{"formula": "W", "sg": "Im-3m", "case": "step along [1-10] on the (110) surface, unreconstructed, one layer high, from the vicinal (7 7 -2) surface with terraces 11.1 Å wide", "xc": "RPBE on rescaled PBEsol geometries", "remark": "such dipoles came out smaller than the few measured ones", "step dipole moment per period (positive if it lowers the work function) [D]": 0.381}
{"formula": "TiN", "sg": "Fm-3m", "case": "step along [010] on the (100) surface, unreconstructed, one layer high", "xc": "GGA-PBEsol", "remark": "the same calculation in r2SCAN+rVV10 missed its lab check", "step formation energy per length (extrapolated to an isolated step from terraces 4.2 to 12.6 Å wide) [meV/Å]": 233.3}
{"formula": "aqueous cleavage of the Sn-O bond of Sn(OH)3-OZn(OH)(H2O)2 (a cluster model of an oxide of In, Ga, Zn or Sn, such as IGZO or ITO) by HF with H3O⁺", "case": "3 further explicit waters, etchant at 1 mol/L, its parts already together, a path on which the metal first binds the new group", "xc": "PBE0-D3(BJ)/SMD//B3LYP-D4", "remark": "this method missed its lab check; the change with temperature is unreliable; the metal has fewer neighbors than in many solids, so may react far more easily than its film; the metal may hold too few waters; ωB97M-V's barriers on metals are below measured ones; forms with a further bridge, which can be much lower, were left out", "log10 of the Eyring rate per bond in s⁻¹ (80 °C, 1 mol/L of preassociated etchant)": 8.0}
{"formula": "reaction Mo(CH2CHCH2)Cp(CO)2* → MoCp(CO)2* + CH2CHCH2* on Mo(110) precovered with 1.1 (Cp) per nm²", "case": "1.75 nm² cell", "xc": "harmonic transition-state theory on rev-vdW-DF2", "remark": "this method missed its lab check on clean surfaces' barriers; the saddle has no imaginary mode on a rigid slab; may be too fast, as any rise to the separated fragments isn't counted", "log10 of the reaction probability per collision from the gas (300 °C, if the layer doesn't block it)": 0.0}
{"formula": "the reaction AlCpCl* → Al(Cp)* + Cl* on Al/Ni-terminated NiAl(110)", "xc": "harmonic transition-state theory on rev-vdW-DF2", "remark": "this method missed its lab check on barriers", "log10 of the forward rate constant in s⁻¹ (200 °C)": 10.8, "log10 of the forward rate constant in s⁻¹ (300 °C)": 11.1, "log10 of the forward rate constant in s⁻¹ (400 °C)": 11.2, "log10 of the backward rate constant in s⁻¹ (300 °C, per site at unit coverages)": 11.7}
{"formula": "SiO2 (nitrided) on SiC (4H polytype, polar planes)", "case": "Si atom (bonded to 2 O at 1.60 to 1.63 Å, 1 N at 1.74 Å and 1 Si at 2.43 Å; 1.5 Å from the defect's centre; 1.8 Å into the amorphous SiO2 from the interface at the Si face (0001) of 4H-SiC) at an O vacancy (charge 0; 2.0 Å into the amorphous SiO2 from the interface at the Si face (0001) of 4H-SiC) in a stack", "xc": "PBEsol ΔSCF on HSE06 geometries", "remark": "atoms' shifts narrowly missed their lab check; one small model of the interface; the frozen core made Si's shifts 12% too large in test molecules", "core-level Si 2p binding-energy shift (relative to the same atom without the defect) [eV]": -0.65, "initial-state part of the Si 2p shift (relative to the same atom without the defect) [eV]": -0.14, "final-state (screening) part of the Si 2p shift (relative to the same atom without the defect) [eV]": -0.51}
{"formula": "bond-breaking step that turns adsorbed HCN into adsorbed CN plus hydrogen adatom on Hf/N-terminated HfN(100)", "xc": "harmonic transition-state theory on rev-vdW-DF2", "remark": "this method missed its lab check on barriers; the program warned about an electronic state", "log10 of the forward rate constant in s⁻¹ (200 °C)": 5.6, "log10 of the forward rate constant in s⁻¹ (300 °C)": 7.0, "log10 of the forward rate constant in s⁻¹ (400 °C)": 7.9, "log10 of the backward rate constant in s⁻¹ (300 °C, per site at unit coverages)": 1.8}
{"formula": "c-indium(III) oxide", "case": "interstitial Al, charge +3, no free-carrier scattering", "xc": "PBEsol (partly with r²SCAN force constants) + T-matrix and Boltzmann transport", "remark": "the same calculation in r2SCAN missed its lab check on dopants that give free carriers; the defect's scattering is probably a little low", "threshold defect concentration (lowering the lattice thermal conductivity at 300 K by 10%) [cm⁻³]": 1.4e+19, "threshold defect concentration (lowering the lattice thermal conductivity at 300 K by 50%) [cm⁻³]": 2.5e+20}
{"formula": "process SiHClBr2(g) + e⁻ → SiClBr2(g) + H⁺(g) + 2e⁻", "xc": "PBE0-D3(BJ)//ωB97X-D3(BJ)", "remark": "not checked against measurements", "thermochemical threshold energy at 0 K [eV]": 17.21}
{"formula": "clean Si(001)-2×1, strained by −1.5% in its plane", "case": "reaction In (second layer) + Si (top layer) → In (top layer) + Si (second layer) (direct exchange between the top two layers; the two bonded atoms swap places directly, with no adatom or vacancy to help), 2.29 nm² cell", "xc": "HSE06-D3(BJ)//r²SCAN+rVV10", "remark": "not checked against measurements; its electronic state is in doubt; the surface rearranged as it relaxed", "activation barrier [eV]": 0.95, "reverse barrier [eV]": 1.64}
{"formula": "an O vacancy in amorphous In-Ga-Zn oxide (In:Ga:Zn = 1:4:1)", "case": "174-atom sample no. 3", "xc": "HSE06 (relaxed in HSE06)", "remark": "a learned potential made the glass; not checked against measurements", "long-range migration barrier from the deepest site (charge +2) [eV]": 1.45}
{"formula": "nitrogen incorporated in place of oxygen in a low-density amorphous InGaZnO4 network (mass density 4.75 g/cm³)", "case": "at an O site originally bonded to Ga at 1.81 Å, In at 2.05 Å, In at 2.21 Å", "xc": "HSE", "remark": "a learned potential made the glass; not checked against measurements, and a related check on crystals missed; one site in one model; may include the glass's own relaxation", "transition level above valence band (+1/-1) [eV]": 1.52}
{"formula": "MoI4(g) + 6 SiH3Cl(g) → MoSi2(s) + SiI4(g) + 3 SiCl2(g) + 9 H2(g)", "xc": "CCSD(T) with measured sublimation enthalpies and rev-vdW-DF2's formation energy of the solid", "reaction enthalpy at 298 K [eV]": -0.07}
{"formula": "the gas-phase dissociative ionization e⁻ + IrMe(CO)4 → IrMe(CO)3 + CO⁺ + 2 e⁻", "xc": "r²SCAN-D4//ωB97X-D3(BJ)", "remark": "not checked against measurements", "thermochemical threshold energy at 0 K [eV]": 14.98}
{"formula": "reaction Ir(CH2CHCH2)(CO)3(g) + AlI3(g) + 1/2 H2(g) → IrAl(s) + CH3CHCH2(g) + 3 CO(g) + 3/2 I2(g)", "xc": "rev-vdW-DF2", "remark": "this method missed its lab check, putting depositions too far uphill", "electronic reaction energy [eV]": 2.27, "reaction free energy with each gas at 1 bar (200 °C) [eV]": 0.24, "reaction free energy with each gas at 1 bar (300 °C) [eV]": -0.17, "reaction free energy with each gas at 1 bar (400 °C) [eV]": -0.56}
{"formula": "(10-10)-oriented GaN whose outermost Ga atoms each carry one OH and whose outermost N atoms each carry one H", "case": "surface Ga atom (bonded to O and 3 N; 1.7 Å below the surface's top heavy atom; one of 6 alike)", "xc": "r²SCAN on r²SCAN+rVV10 geometries", "Bader charge of Ga (ground state) [e]": 1.70, "Bader charge of Ga (with the core hole, counting its charge) [e]": 2.05}
{"formula": "the reaction CH3N(CH2)CH2C(CH2)O* → CH2C(CH2)O* + CH3NCH2* on Cu(111)", "xc": "rev-vdW-DF2", "remark": "this method missed its lab check", "activation barrier from the adsorbed reactant [eV]": 1.19}
{"formula": "[Cu(C2O4)2(H2O)]²⁻ anion in water", "case": "square pyramidal, doublet, ligand bound by 4 carboxyl O; ligand, in any protonation state: oxalate", "xc": "ωB97M-V/SMD//B3LYP-D4 with no outer waters", "intrinsic atomic orbital charge on Cu [e]": 1.40, "mean intrinsic atomic orbital charge per oxalate ligand [e]": -1.71, "intrinsic atomic orbital charge on the water ligand [e]": 0.03, "intrinsic atomic orbital charge on the most positive H [e]": 0.421, "spin population on Cu": 0.73}
{"formula": "Cl/Si(100)-(2×1) with Cl-Si-Si-Cl dimers", "case": "etch step (*Ge)(*Si)SiCl2 + HCl(g) → (*Ge)SiCl3 + *SiH (HCl breaking the Si-Si back bond; once the site has reacted with 1 Cl2; Ge in place of one of the site's Si neighbours), 1.18 nm² cell", "xc": "HSE06-D3(BJ)//r²SCAN+rVV10", "remark": "not checked against measurements; includes the strain of a crowded layer", "adsorption energy before reaction (negative if bound) [eV]": -0.18, "reaction energy (from the separated reactants to the product) [eV]": -0.18}
{"formula": "Si(001)-(2×1) with spectator H adatoms and a single C atom buried directly below the reaction site", "case": "reaction Ge2H6(g) → GeH3* + GeH3* (dissociative adsorption) at the two atoms of one dimer (bare Si and bare Si), 2.36 nm² cell", "xc": "HSE06-D3(BJ)//r²SCAN+rVV10 with a ωB97M-V cluster correction", "remark": "r2SCAN+rVV10 missed its lab check on barriers; a lower path may exist", "activation barrier (from the adsorbed state) [eV]": 0.77, "transition-state energy (relative to the separated reactants) [eV]": 0.13, "reverse barrier [eV]": 2.96, "overall barrier (largest rise from any state to a later one) [eV]": 0.77}
{"formula": "transition state of the gas-phase protolysis Ir(acac)(cod) + HI → Ir(cod)I + Hacac", "case": "singlet path; Hacac: acetylacetone (enol), acac: acetylacetonate, cod: 1,5-cyclooctadiene", "xc": "ωB97X-D3(BJ)", "magnitude of the imaginary frequency [cm-1]": 746, "total Hirshfeld charge on the first reactant's atoms [e]": 0.26}
{"formula": "polar orthorhombic (Pca21) Hf0.5Zr0.5O2 with Ga on 6.25% of the cation sites and compensating vacancies on 1.56% of the O sites", "case": "(001) film at -2% biaxial strain, one quasi-random Hf15Zr15Ga2O63 cell, uniform polarization reversal with oxygen crossing the cation planes, through Pbcm", "xc": "r²SCAN+rVV10", "remark": "not checked against measurements", "switching barrier [meV per formula unit]": 121.6, "energy of the reversed state relative to the start, with the dopants left in place [meV per formula unit]": 9.5, "spontaneous polarization (half the charge switched along c) [μC/cm²]": 69.7}
{"formula": "gaseous GaH(AsH3)", "case": "name: (arsine)hydridogallium", "xc": "ωB97M-V//ωB97X-D3(BJ)", "change in the cation's energy on relaxing from the neutral's geometry [eV]": -0.46, "change in the anion's energy on relaxing from the neutral's geometry [eV]": -0.04}
{"formula": "GaAs (gallium(III) arsenide)", "case": "O–O complex (O_{As}–O_{As}), in its lowest form at each charge", "xc": "HSE", "lowest principal value of the elastic dipole (positive if it expands the crystal) (charge +2, Fermi level at the valence band top) [eV]": -18.7, "middle principal value of the elastic dipole (positive if it expands the crystal) (charge +2, Fermi level at the valence band top) [eV]": -11.5, "highest principal value of the elastic dipole (positive if it expands the crystal) (charge +2, Fermi level at the valence band top) [eV]": -1.9}
{"formula": "amorphous 2:1:1 indium-gallium-zinc oxide", "case": "O atom (bonded to 3 In and 1 Zn; 3.22 Å from the defect) at interstitial H (charge -1; as a hydroxyl; nearest metals In at 2.7 Å, In at 2.8 Å, In at 2.9 Å, Ga at 2.9 Å and Ga at 2.9 Å)", "xc": "HSE06 on r²SCAN geometries", "remark": "such values missed their lab check; a learned potential made the glass; metals trap two of the electrons, and in HSE06 such forms are almost never as stable as charge +1; includes a lasting rearrangement of the glass", "quadrupole coupling C_Q of ¹⁷O [MHz]": 1.66}
{"formula": "clean Ru(0001) surface", "case": "HfCl4 adsorbed on a full inhibitor layer of ethanol (bound by EtOH → C2H5O* + ½ H2; 5.7 per nm²), 1.57 nm² cell, gas at 10 Pa", "xc": "transition-state theory on r²SCAN+rVV10", "remark": "not checked against measurements; it binds more strongly between the inhibitors; with estimated vibrations", "log10 of the equilibrium fractional coverage by the intact molecule, ignoring reactions (250 °C)": -11.3}
{"formula": "gaseous BCl(OiPr)", "case": "name: chloro(isopropoxo)boron", "xc": "PBE0-D3(BJ)//ωB97X-D3(BJ)", "remark": "not checked against measurements", "vertical ionization energy [eV]": 8.20, "adiabatic ionization energy [eV]": 6.36, "vertical electron affinity [eV]": 0.26, "adiabatic electron affinity (the anion is in loosely held pieces) [eV]": 0.88, "anion vertical detachment energy (the anion is in loosely held pieces) [eV]": 4.19}
{"formula": "zb-AlN:Sc with Sc on 50% of cation sites", "case": "stress-free, one quasi-random Al24Sc24N48 cell", "xc": "GGA-PBEsol", "remark": "not checked against measurements", "energy relative to the wurtzite phase [meV per formula unit]": 67.1}
{"formula": "2H-WS2", "sg": "P63/mmc", "case": "Ge on S's site", "xc": "DD-RSH-CAM", "zero phonon line (hole capture at charge -2) [eV]": 1.02, "relaxation energy (hole capture at charge -2) [eV]": 0.09, "mean phonon energy (hole capture at charge -2) [meV]": 22, "lower bound on the Huang Rhys factor (hole capture at charge -2)": 4.0, "classical barrier to nonradiative capture (hole capture at charge -2) [eV]": 2.49, "emission peak if radiative (hole capture at charge -2) [eV]": 0.94}
{"formula": "neutral Si–N hydrolysis of Si(NH2)3-NH2 (Si3N4 cluster model) in water", "case": "3 further explicit waters, in pure water, associative path", "xc": "DLPNO-CCSD(T)/CBS//B3LYP-D4 plus ωB97M-V/SMD solvation", "remark": "this method missed its lab check; ωB97M-V's Si-N barriers are far below those from measured etch rates", "Gibbs energy barrier at 25 °C (largest rise from the reactants or any minimum reached first) [kJ/mol]": 83.5, "log10 of the Eyring rate per bond in s⁻¹ (25 °C, in pure water)": -1.8}
{"formula": "amorphous 1:3:2 indium-gallium-zinc oxide", "case": "O atom (neighbours Ga at 1.86 Å (which has 4 O), Ga at 1.88 Å (4 O), Ga at 1.88 Å (4 O); 2.98 Å from the defect) at an O vacancy holding one H (charge +1; as H on metal; the missing O was bonded to 1 In, 1 Ga and 1 Zn; nearest metals Zn at 1.8 Å, In at 2.2 Å, Ga at 2.7 Å, Zn at 3.3 Å and Zn at 3.7 Å)", "xc": "r²SCAN", "remark": "not checked against measurements; a learned potential made the glass; without the cell's charged background, about 0.2 eV higher per unit of positive charge; with the core hole its sign may differ", "initial-state O 1s binding-energy shift (relative to its element's mean in the defect-free film) [eV]": 0.95, "initial-state O 1s binding-energy shift (relative to the same atom without the defect) [eV]": 0.26}
{"formula": "Ag interstitial in hydrogenated amorphous silicon (a-Si:H, 10 at.% H)", "case": "charge 0, mean over cells' lowest sites", "xc": "DD-PBE0 on r²SCAN geometries", "remark": "not checked against measurements; a learned potential made the glass; charge or spin leaves the guest in some cells; the glass settled further in some cells", "solution energy (against a free Ag atom) [eV]": -1.88}